Simulation summary

Calculations on an Au_Ni center (site 2 of 2) in Pt2Ni3Cu5 [P-6m2] (16.7% Au-doped) with r²SCAN yield a density of states N(E) averaged over approximately E_F ± 0.4 eV of 0.770 states/eV per atom and a largest local spin magnetic moment μ_spin of 0.331 μ_B.
Calculations on an O_N center in HfMoN [P4/nmm] (site fraction 1/8) with BEEF-vdW yield a density of states N(E) averaged over approximately E_F ± 0.4 eV of 0.385 states/eV per atom.
With GGA-PBEsol, we obtain for a Ti_Al[0] center in TiCoPtAl [I-4m2] (simulation box of 32 atoms) a density of states N(E) averaged over approximately E_F ± 0.4 eV of 0.639 states/eV per atom, a spin polarization near the Fermi level of 0.98 %, a net μ_spin per cell of 0.564 μ_B and a largest local spin magnetic moment μ_spin of 0.263 μ_B.
Calculations on Mn3Fe6Co4Ni2 [P-1] with GGA-PBEsol (remark: doubtful) yield a density of states N(E) averaged over approximately E_F ± 0.4 eV of 1.348 states/eV per atom, a spin polarization near the Fermi level of -18.01 %, a largest local spin magnetic moment μ_spin of 1.519 μ_B and a mixing energy relative to MnFe2Co2 and MnFe2Ni2 in the R-3m structure of -1.141 meV per atom.
With HSE, we obtain for a Rh_Nb[0] center in NbRh5Si [P4/mmm] (simulation box of 28 atoms) a density of states N(E) averaged over approximately E_F ± 0.4 eV of 0.618 states/eV per atom.
With GGA-PBEsol, we obtain for Hf substituting for Zr in ScZrF6 [Fm-3m] (1 in 4) a density of states N(E) averaged over approximately E_F ± 0.4 eV of 0.535 states/eV per atom.
Calculations on Sr2Ni3(110) [Cmce] (t_film = 6.7 Å) with GGA-PBEsol yield a density of states N(E) averaged over approximately E_F ± 0.4 eV of 1.159 states/eV per atom.
Calculations on a neutral V-on-W antisite (8-fold site) in V4W3 [I4/mmm] (35-atom cell) with r²SCAN yield a density of states N(E) averaged over approximately E_F ± 0.4 eV of 1.052 states/eV per atom.
Calculations on a neutral Sr vacancy in Sr2Ag3Zn4Sn [P-4m2] (30-atom cell) with HISS yield a density of states N(E) averaged over approximately E_F ± 0.4 eV of 0.332 states/eV per atom.
Calculations on ordered Ta0.875Nb0.125C [P2/m] with HSE yield a density of states N(E) averaged over approximately E_F ± 0.4 eV of 0.253 states/eV per atom.
Calculations on a neutral Rh-on-Ti antisite in HfTiRh6 [P4/mmm] (32-atom cell) with r²SCAN+rVV10+SOC yield a density of states N(E) averaged over approximately E_F ± 0.4 eV of 0.825 states/eV per atom.
With HSEsol, we obtain for a Tl_In center in ScPtPdIn [F-43m] (site fraction 1/8) a density of states N(E) averaged over approximately E_F ± 0.4 eV of 0.374 states/eV per atom.